First-principles data

r²SCAN run on (111) YRu2Zn20 surface [Fd-3m, #227], terminated by 3 Zn, with 3 Zn and 6 Zn beneath finished: work function φ = 3.9 eV
r²SCAN run on (010) BaPd2S4 surface [P2_1/m, #11], terminated by half a layer of PdS2, with BaPdS2 beneath, from the bulk band edges finished: ionisation energy = 5.6 eV
r²SCAN run on BaN2 [C2/c], Ba and N on each other's sites, charge: 0 finished: E_f (close antisite pair) = 6.88 eV
r2SCAN+rVV10 with HSE06 band edges run on InGeTe3 [R-3], N on Te's site, in the growth that favours it most (remark: further charges may be stable) finished: energy of defect formation with the Fermi level at the gap centre = 3.12 eV
r2SCAN+rVV10 run on (001) SrAg2SiSe4 surface [I222, #23], Ag-terminated, with 2 Se beneath finished: outward relaxation of surface Ag atoms relative to the slab center = -0.27 angstrom
CCSD(T) embedded in RPA+ run on ordered zinc-blende In0.5Ga0.5As, Be diffusing interstitially, 2+ charge state (remark: The program warned of gap_may_close; The region's orbitals weren't clearly set apart from the rest in both structures, so the two regions may not be alike) finished: energy barrier for diffusion within the (0 0 1) plane = 0.95 eV
r2SCAN+rVV10 with HSE06 band edges run on Mg3CdTe4 [P-4m2], Mg vacancy, site 2f at 0.5 0.5 0.25, in the growth that favours it most finished: formation energy in the +4 charge state with the Fermi level at the valence band maximum = 1.86 eV, formation energy in the +3 charge state with the Fermi level at the valence band maximum = 1.27 eV, formation energy in the +2 charge state with the Fermi level at the valence band maximum = 1.15 eV, formation energy in the 0 charge state with the Fermi level at the valence band maximum = 2.46 eV, formation energy in the -1 charge state with the Fermi level at the valence band maximum = 2.84 eV, formation energy in the -2 charge state with the Fermi level at the valence band maximum = 4.18 eV
HSE06 run on TeSe2 [R-3m], Nb on Te's site finished: (0/+) CTL above the VBM = 0.41 eV, (0/+) CTL below the CBM = 0.00 eV